First-principles data

Q: What does r2SCAN ΔSCF on r2SCAN+rVV10 geometries give for a surface O atom (bonded to Si, and to C of the adsorbate; 2.3 Å below the adsorbate-free surface's top heavy atom) beside reacted CO2 (inserted into a surface Si-O bond) on a-SiO2 with OH coverage of 4.1 nm⁻² (coverage 0.69 per nm²) (remark: its lab check passed, but had no case like this; one small patch, and a learned potential made the glass; the surface is metastable, as it has a lower form; other products may be lower)?
A: The oxygen 1s ionisation energy referred to the adsorbate-free surface's vacuum level after calibration against a single measured line is 539.49 eV, the O 1s binding energy shift relative to the substrate peak is 1.29 eV, the initial-state contribution to the O 1s core-level shift relative to the substrate peak is 1.18 eV and the relaxation contribution to the O 1s chemical shift with respect to the substrate peak is 0.11 eV.